When a neutral Al monovacancy (site 2 of 3) in monoclinic CaCu6Al6 in C2/m (26-atom cell) is calculated with HSE06, the DOS within ~0.4 eV of E_F is 0.282 states/eV per atom.

We ran PET-OMat-S (machine-learned potential) on a tetragonal V5W4Cr(110) slab in P4/mmm (6.4 Å film) and found that its specific surface energy is 2.87 J/m^2.